First-principles data

Task: estimate the HSE06 hybrid DFT result for a 2D form of ordered InSe0.5S0.5 in R3m, No. 160 (1L) (remark: doubtful).
Answer: E_vac − E_CBM 4.19 eV

Task: estimate the r2SCAN+rVV10 result for a sheet of α-SnO in P4/nmm (1 layer) (remark: doubtful: it includes the strain energy of another functional's geometry).
Answer: formation energy per atom -1.37 eV atom⁻¹

Task: estimate the revPBE result for NbWS2Se2 in P-6m2, No. 187.
Answer: electronic density of states near the Fermi level (within about 0.4 eV) 0.392 states/eV per atom

Q: What does DFT-LDA give for cinnabar mercuric telluride (10-10) (11.0 Å slab) (remark: doubtful: it includes the strain energy of another functional's geometry)?
A: The specific surface energy is 0.54 J/m².

Task: estimate the PBE+D2 result for cubic scandium mononitride (001) (13.6 Å slab).
Answer: vacuum work function 3.57 eV

Q: What does optB86b-vdW give for beta-tin (100) in I4_1/amd, No. 141 (8.7 Å slab)?
A: The vacuum work function is 4.32 eV.
In experiments on the (100) surface of Sn (I41/amd), the work function is 4.4 eV ((100) face).

Q: What does rev-vdW-DF2 give for a neutral Li vacancy in LiGa in Fd-3m (32-atom cell)?
A: The electronic density of states near the Fermi level (within about 0.4 eV) is 0.092 states/eV per atom.

Task: estimate the r2SCAN meta-GGA result for tantalum niobium molybdenum arsenide (TaNbMo2As8) in P1, No. 1.
Answer: average distance from Ta to its 11 nearest neighbors 2.844 Å

Q: What does DFT (PBE) give for W-site Mo in WTeO6 in R-3, No. 148 (+1% biaxial strain in the (0001) plane (indexed on the ordered cell), 1 in 4)?
A: The length of lattice vector a is 5.223 Å, the lattice parameter c is 13.18 Å, the mean distance between the dopant and its 6 nearest neighbours is 1.911 Å and the atomic volume change ΔΩ/Ω0 is -0.056 %.

Task: estimate the rVV10 result for Cu-site Sb in tin copper oxide (SnCuO2) in P4mm, No. 99 (1/8 substitution).
Answer: length of lattice vector a 3.875 Å, lattice parameter c 4.409 Å, mean distance between the dopant and its 4 nearest neighbours 2.154 Å and atomic volume change ΔΩ/Ω0 2.380 %

Task: estimate the SevenNet-0 (machine-learned potential) result for Ag2PdH4 in I4/mmm (remark: doubtful: it relaxed to a cell whose proportions differ from the given one's by over 8%).
Answer: volume per atom 10.9 A^3/atom

Q: What does optB86b-vdW give for the (001) face of molybdenum iron boride (MoFe2B4) in Immm, No. 71 (6.3 Å slab)?
A: The magnetic moment is 0.44 μ_B/atom.

Task: estimate the DFT (PBEsol) result for the (001) face of hafnium tungsten oxide (HfWO4) in P2_1/c, No. 14 (10.2 Å slab).
Answer: ionisation energy 3.90 eV

Q: What does PET-OMat-S (machine-learned potential) give for In-site Zr in ordered Sc0.6In0.4N in C2/m, No. 12 (1/6 substitution)?
A: The substitutional energy is -4.28 eV.

Task: estimate the DFT (PBEsol) result for Sb-site Bi in rock-salt gadolinium antimonide (1/16 substitution).
Answer: electronic density of states near the Fermi level (within about 0.4 eV) 0.346 states/eV per atom, spin polarisation in the vicinity of the Fermi level -43.00 %, total magnetic moment per cell 111.8 μB and max. atomic spin moment ms 6.954 μB

Q: What does PBE0@PBE give for indium gallium aluminum nitride (InGa4AlN6) in P3, No. 143?
A: The calculated Eg is 3.63 eV.

Task: estimate the revPBE+D3(BJ) result for CuGaPCl (11-20) in R3m, No. 160 (3.9 Å slab).
Answer: ionisation energy 5.27 eV

Q: What does DFT (PBEsol) give for sodium zinc mercury arsenide (Na4Zn3HgAs4) in I-42m, No. 121?
A: The volume per atom is 20.8 A^3/atom.

Q: What does PET-MAD-S 1.6 (machine-learned potential) give for rock-salt yttrium monosulfide (001) in Fm-3m, No. 225 (16.6 Å slab)?
A: The specific surface energy is 0.60 J/m².

Task: estimate the DFT (PBE) result for SnGe2Se2Te (11-20) in P3m1, No. 156 (4.1 Å slab).
Answer: E_vac − E_CBM 3.88 eV

Q: What does optB88-vdW give for CuInSSe (010) in Cc, No. 9 (12.2 Å slab)?
A: The E_vac − E_CBM is 4.71 eV.

Task: estimate the HSEsol result for In2AlNP2 in P3m1.
Answer: calculated Eg 0.00 eV

Task: estimate the DFT (PBE) result for a neutral Al-on-Sc antisite (site 1 of 2) in scandium indium aluminum nitride (Sc2InAlN4) in Cm, No. 8 (simulation box of 32 atoms).
Answer: average outward relaxation of the first-neighbor shell around the defect -0.103 Å and maximum change in position of a host atom 0.253 Å

Q: What does PBE+D3(BJ) give for a sheet of InGaS2 in R3m (1 layer) (remark: doubtful)?
A: The ionisation energy is 6.26 eV.

Q: What does PBE+D3(BJ) give for a sheet of Ti4S4TeSe3 in P3m1 (3 layers)?
A: The vacuum work function is 5.40 eV.

Q: What does rigid-ion Morse (force field) give for LiNbO3-type manganese metastannate (remark: not the ground state)?
A: The c44 is 99.31 GPa, the νH is 0.270, the longitudinal wave velocity of the polycrystalline aggregate is 6.784 km/s, the isotropic aggregate VS is 3.807 km/s and the Debye temperature from elastic constants is 553.9 K.

Q: What does DFT (PBEsol) give for the (010) surface of Nb2O5 in Pmmn (12.9 Å film)?
A: The nearest-neighbor distance averaged over all atoms is 1.864 Å, the extent of the slab's atomic coordinates along the surface normal is 10.97 Å and the shortest interatomic distance is 1.788 Å.

Task: estimate the DFT (PBEsol) result for the Ta-W-Mo compound Ta2W2Mo in Fmm2, No. 42.
Answer: calculated Eg 0.00 eV

Q: What does DFT (PBEsol) give for rock-salt hafnium mononitride (001) in Fm-3m, No. 225 (11.3 Å slab)?
A: The electronic density of states near the Fermi level (within about 0.2 eV) is 0.317 states/eV per atom.

Q: What does PET-OMat-S (machine-learned potential) give for indium gallium phosphide (In2GaP3) in Imm2, No. 44?
A: The volume per atom is 24.5 A^3/atom.

Q: What does DFT (PBEsol) give for lanthanum iridium silver antimonide (La2IrAgSb2) in R3m, No. 160 (remark: doubtful: it includes the strain energy of another functional's geometry)?
A: The formation energy per atom is -0.70 eV atom⁻¹.

Task: estimate the HSE06 hybrid DFT result for Pb3Sn2SeTe4 (100) in I4mm, No. 107 (8.9 Å slab).
Answer: calculated Eg (direct) 0.872 eV